Simulation summary

Al3PAsSb (P3m1) / PET-OMAD-S (machine-learned potential) / volume: 23.9 Å^3/atom
tetragonal HgLa2GeO6 (P4/mmm, #123) / PBEsol / volume: 13.6 Å^3/atom
tetragonal Ni6CoMn (P4/mmm, #123), +0.8% biaxial strain in the (001) plane / PBE / near-Fermi-level density of states (DOS, window half-width ≈ 0.2 eV): 1.149 states/eV per atom / spin polarisation near the Fermi level: -61.82 % / maximum spin magnetic moment on a single atom: 3.188 Bohr magnetons
Nb2Sn2S6TeSe (P3m1) / PET-MAD-S 1.6 (machine-learned potential) (remark: doubtful: it includes the strain energy of another functional's geometry) / formation enthalpy: -0.72 eV/atom
In2Sb4Te9, free-standing 2D crystal / HSEsol / theoretical Eg^dir: 0.399 eV
CsCl-type SiRu (Pm-3m, #221) / PBEsol / near-Fermi-level density of states (DOS, window half-width ≈ 0.2 eV): 0.146 states/eV per atom
tetragonal Mn3S2Se (I-4m2, #119), spins ferromagnetic / revPBE / volume: 24.5 Å^3/atom
rhombohedral magnesium tin nitride (MgSnN2) (R3m, #160) / revPBE+D3(BJ) / bulk modulus B0: 116 GPa
Sc5Al3N8 (Pm) / vdW-DF-C09 (remark: doubtful: it includes the strain energy of another functional's geometry) / formation enthalpy: -2.08 eV/atom
tetragonal gallium antimonide (GaSb) (I-4m2, #119), at 1 GPa / LAK / near-Fermi-level density of states (DOS, window half-width ≈ 0.2 eV): 0.340 states/eV per atom / average vF: 13.24 10⁵ m/s
L10 IrV (P4/mmm, #123), +1.5% biaxial strain in the (001) plane / r2SCAN (remark: without LO-TO splitting) / highest optical phonon frequency at Γ: 231 1/cm
Mg4MnO5 (I4/mmm) / PBEsol / near-Fermi-level density of states (DOS, window half-width ≈ 0.2 eV): 0.054 states/eV per atom / spin polarisation near the Fermi level: 11.44 % / maximum spin magnetic moment on a single atom: 4.226 Bohr magnetons
cubic GeSiO4 (F-43m, #216) / PBE / D_calc: 2.374 g/cm^3 / average nearest-neighbor distance: 1.635 Å / lattice parameter a: 7.724 Å / average Ge-site bond length (4 nearest neighbors): 1.728 Å
tetragonal trimolybdenum phosphide (Mo3P) (I-42m, #121) / PBE / near-Fermi-level density of states (DOS, window half-width ≈ 0.4 eV): 0.700 states/eV per atom
monoclinic Ga6WZr (C2/m, #12), +1% biaxial strain in the (010) plane / PBE / volume: 16.6 Å^3/atom
hexagonal TaSiC2 (P6_3mc, #186) / PET-OMAD-S (machine-learned potential) / volume: 12.2 Å^3/atom